* chlorine-terminated Si(001)-2×1 surface with one germanium atom just beneath the reaction site, reaction GeH4(g) + Cl* → H* + GeH3Cl(g) (exchange with a surface group; the two bonds swap partners) at a surface Si atom, surface supercell of 2.36 nm²: HSE06-D3(BJ)//r2SCAN+rVV10 (remark: not checked against measurements) Ea (relative to the adsorbed state) 1.59 eV, transition state energy with respect to the isolated reactants 1.43 eV, Ea,rev (from adsorbed products) 1.24 eV, energetic span δE, max(Ej − Ei) with state j after state i, desorption included 1.59 eV
* bare TiN(100), reaction [C4H9S]* + Mo(PhEt)2 → [C4H9S]Mo(PhEt)* + PhEt (Mo(PhEt)2 = bis(ethylbenzene)molybdenum) at a full inhibitor layer of butanethiol (bound by BuSH → C4H9S* + ½ H2; 5.6 per nm²), less one molecule per cell,, 1.78 nm² cell: optB88-vdW//r2SCAN+rVV10 (remark: not checked against measurements; from a constrained structure, not a true saddle; its electronic state is in doubt; the reference layer relaxed to a lower form) activation energy Ea referenced to the adsorbed state 3.59 eV
* clean (110) surface of tungsten, reaction [C2H5O]* + Hf(NMe2)4 → NMe2* + [C2H5O]Hf(NMe2)3 (Hf(NMe2)4 = tetrakis(dimethylamido)hafnium) at a full inhibitor layer of ethanol (bound by EtOH → C2H5O* + ½ H2; 6.7 per nm²), less one molecule per cell,, supercell area of 1.48 nm²: optB88-vdW//r2SCAN+rVV10 (remark: not checked against measurements; from a constrained structure, not a true saddle; its electronic state is in doubt; the reference layer relaxed to a lower form) activation energy Ea referenced to the adsorbed state 3.71 eV
* (0001)-oriented β-Si3N4 covered by NH2 and NH species at respective areal densities of 6.0 and 6.0 per nm², etch step (*N)2(*NH)SiF + NH3(g) → (*N)2SiF(NH2)···*NH2 (NH3 adding across the Si-N back bond (to *NH)), in-plane cell area of 1.50 nm²: rev-vdW-DF2//r2SCAN+rVV10 (remark: r2SCAN+rVV10 missed its lab check on barriers; a higher saddle may lie on the way) forward barrier from the adsorbed state 2.17 eV, barrier height relative to the separated reactants 1.86 eV, backward barrier 0.56 eV
* non-crystalline TiO2 with 4.1 surface OH groups per square nanometer, reaction HfI4 → HfI3* + I*, supercell area of 1.46 nm²: r2SCAN+rVV10 (remark: this method missed its lab check on barriers; one patch of a glass that a learned potential made) activation energy Ea referenced to the adsorbed state 0.80 eV, TS energy relative to separated reactants -1.46 eV
* H-covered 4H-SiC(000-1) with bilayer steps, apart from the reacting sites, reaction SiH3* → SiH2* + H* (decomposition of an adsorbed fragment; the group's H moves to a surface Si atom that is two bonds from its site) at two neighbouring atoms of a step's edge (Si-SiH3 and bare Si), surface supercell of 2.62 nm²: ωB97M-V//r2SCAN+rVV10 with a CCSD(T) cluster correction (remark: r2SCAN+rVV10 missed its lab check on barriers) energy barrier 0.70 eV, reverse activation barrier Ea(rev) 0.82 eV
* Ge(110) capped by a monolayer of H, one on each topmost Ge, etch step (*Ge)GeF3 + HF(g) + NH3(g) → *GeH + GeF4(g) + NH3(g) (HF breaking the last Ge-Ge back bond, with NH3 as the proton's relay; once the site has reacted with 2 HF), cell area 1.36 nm²: RPBE//r2SCAN+rVV10 (remark: r2SCAN+rVV10 missed its lab check on barriers; a higher saddle may lie on the way; a lower path may exist; the saddle covers only a later part of the step) activation energy Ea, referenced to the adsorbed state 0.36 eV, TS energy relative to separated reactants -0.28 eV
* H-Si(111) surface with each top Si atom singly terminated, etch step (*Si)3SiBr + HBr(g) → (*Si)2SiBr2 + *SiH (HBr breaking the Si-Si back bond), in-plane cell area of 1.15 nm²: RPBE//r2SCAN+rVV10 (remark: r2SCAN+rVV10 missed its lab check on barriers; a higher saddle may lie on the way; a lower path may exist; other bonds change too) forward barrier from the adsorbed state 2.26 eV, barrier height relative to the separated reactants 2.29 eV, activation barrier in the backward direction from an intermediate 1.56 eV
* Ta2O5 in non-crystalline form, reaction Ta-O + NH3 → Ta-NH2 + H-O of one molecule with one Ta-O bond, at a typical 2.07 Å bond making Ta–O–Ta angles of 106° and 106°, target Ta bonded to 6 O, leaving O to 3 Ta: rev-vdW-DF2 on r2SCAN+rVV10 geometries (remark: barely checked against measurements; a learned potential made the glass; other bonds change too; probably about 0.2 eV too low, to judge by coupled cluster on molecules; the search is unsure in glasses with a metal; includes the molecule's move from another atom, where it may react more easily; the attacked bond doesn't fully break; a higher saddle may lie on the way) Ea (from the molecule's lowest state next to the bond) 1.34 eV
* bare m-HfO2(-111) surface, ligand transfer O* + NbF5 → O-NbF4* + F*, which hands F to a top Hf atom (originally bonded to 6 O), cell area 1.31 nm²: r2SCAN+rVV10 (remark: not checked against measurements; a higher saddle may lie on the way) activation energy Ea, referenced to the adsorbed state 0.45 eV, TS energy relative to separated reactants -3.05 eV, barrier height for the reverse reaction 0.41 eV
* otherwise clean Si(001)-(2×1) with one subsurface As atom directly below the reaction site, reaction H* + H* → H2(g) (recombinative desorption) at neighbouring atoms of two dimers in one row (Si-H and Si-H), surface supercell of 2.36 nm²: RPBE//r2SCAN+rVV10 (remark: r2SCAN+rVV10 missed its lab check on barriers; a bare dimer is flat rather than buckled in some state; its electronic state is in doubt; the path was followed in a higher electronic state) energy barrier 2.35 eV, Ea,rev (from adsorbed products) 0.14 eV
* bare WC(0001), ending in W, reaction H2 → H* + H*, supercell area of 0.88 nm²: optB88-vdW//r2SCAN+rVV10 (remark: r2SCAN+rVV10 missed its lab check on barriers) activation energy Ea referenced to the adsorbed state 0.21 eV, TS energy relative to separated reactants -0.20 eV
* α-cristobalite SiO2(101) with 4.9 single silanols per nm², reaction O-InMe2* + NH3 → O-InMe(NH2)* + CH4 (co-reactant's ligand exchange; following O-H* + InMe3 → O-InMe2* + CH4; the grafted In is bonded to one O and one OH of the surface), 1.63 nm² cell: ωB97M-V//r2SCAN+rVV10 with a CCSD(T) cluster correction (remark: r2SCAN+rVV10 missed its lab check on barriers) Ea (relative to the adsorbed state) 1.33 eV, transition state energy with respect to the isolated reactants 0.48 eV, Ea,rev (from adsorbed products) 1.24 eV
* (0001)-oriented α-Al2O3 with a hydroxylated surface, 15.3 bridge-bonded OH per nm², reaction O-H* + SiMe3(NEt2) → O-SiMe3* + HNEt2 (first ligand exchange), surface supercell of 1.37 nm²: RPBE//r2SCAN+rVV10 (remark: r2SCAN+rVV10 missed its lab check on barriers) Ea (relative to the adsorbed state) 2.54 eV, transition state energy with respect to the isolated reactants 3.08 eV, Ea,rev (from adsorbed products) 2.53 eV, energetic span δE, max(Ej − Ei) with state j after state i, desorption included 3.08 eV
* clean (110) surface of molybdenum, reaction imidazole → N2C3H3* + H* (by N-H scission), supercell area of 1.12 nm²: rev-vdW-DF2//r2SCAN+rVV10 (remark: r2SCAN+rVV10 missed its lab check on barriers) activation energy Ea referenced to the adsorbed state 0.89 eV, TS energy relative to separated reactants -1.40 eV
* CaF2(111), ligand transfer F* + BCl3 → Cl* + BFCl2, which hands Cl to a top Ca atom (originally bonded to 7 F), 1.52 nm² cell: RPBE//r2SCAN+rVV10 (remark: r2SCAN+rVV10 missed its lab check on barriers; a lower path may exist; the saddle may be that of another motion) activation energy Ea, referenced to the adsorbed state 0.18 eV, TS energy relative to separated reactants 0.03 eV, reverse activation barrier relative to the adsorbed products 0.33 eV, highest overall barrier between any state and a later state, with the desorption step counted 0.18 eV
* bare AlAs(110), reaction Bi (adatom) + As (top layer) → Bi (top layer) + As (adatom) (an adatom's exchange into the top layer), surface supercell of 1.36 nm²: r2SCAN+rVV10 (remark: not checked against measurements; a lower path may exist) energy barrier 1.76 eV, reverse activation barrier Ea(rev) 0.79 eV
* GeO2 in non-crystalline form, reaction Ge-O + H2O → Ge-OH + H-O of one molecule with one Ge-O bond, single typical site: bond length 1.75 Å, Ge under attack with 4 O neighbors, departing O with 2 Ge neighbors and a bond angle of 132°: r2SCAN on r2SCAN+rVV10 geometries (remark: barely checked against measurements; a learned potential made the glass; other bonds change too; probably about 0.2 eV too low, to judge by coupled cluster on molecules; the attacked bond doesn't fully break) Ea (from the molecule's lowest state next to the bond) 1.33 eV
* uncovered Ir(111) surface, reaction GeH4 → GeH3* + H* (dissociative adsorption), surface supercell of 1.02 nm²: r2SCAN+rVV10 (remark: this method missed its lab check on barriers; no saddle was found) forward barrier from the beginning of the reaction path 0.00 eV
* clean (111) surface of copper, reaction Mo(MeCp)(CO)2(NO) → O* + C8H7MoNO2* (Mo(MeCp)(CO)2(NO) = dicarbonyl(methylcyclopentadienyl)(nitrosyl)molybdenum), supercell area of 0.88 nm²: optB88-vdW//r2SCAN+rVV10 (remark: r2SCAN+rVV10 missed its lab check on barriers) activation energy Ea referenced to the adsorbed state 0.79 eV, TS energy relative to separated reactants -0.01 eV
* clean Si(001)-(2×1) surface, reaction P (second layer) + Si (top layer) → P (top layer) + Si (second layer) (direct exchange between the top two layers; the two bonded atoms swap places directly, with no adatom or vacancy to help), surface supercell of 2.36 nm²: rev-vdW-DF2//r2SCAN+rVV10 (remark: not checked against measurements; a bare dimer is flat rather than buckled in some state; its electronic state is in doubt) energy barrier 1.32 eV
* RuAl(110) with a terrace F coverage of 1.0 nm⁻², etch step *AlF2 + *F → AlF3(g) (the Al is an adatom, and takes F from the terrace), cell area 1.00 nm²: r2SCAN+rVV10 (remark: not checked against measurements; r2SCAN+rVV10's magnetism here may be an artefact) reaction barrier 0.26 eV, reverse activation barrier relative to the adsorbed products 0.63 eV, highest overall barrier between any state and a later state, with the desorption step counted 1.85 eV
* bare Rh(111), reaction NMe2* + H* → HNMe2 (ligand's removal by adsorbed hydrogen; following HNMe2 → NMe2* + H*), 0.99 nm² cell: r2SCAN+rVV10 (remark: not checked against measurements; a higher saddle may lie on the way; r2SCAN+rVV10's magnetism here may be an artefact) energy barrier 1.25 eV, Ea,rev (from adsorbed products) 1.31 eV, energetic span δE, max(Ej − Ei) with state j after state i, desorption included 1.59 eV
* clean silicon (001) 2×1 surface with one antimony atom in the nearest like top-layer site not bonded to the site, reaction SiH3CH3(g) → SiH2CH3* + H* (dissociative adsorption) at the two atoms of one dimer (bare Si and bare Si), surface supercell of 2.36 nm²: r2SCAN+rVV10 (remark: this method missed its lab check on barriers) Ea (relative to the adsorbed state) 0.25 eV, transition state energy with respect to the isolated reactants -0.29 eV, reverse activation barrier Ea(rev) 2.15 eV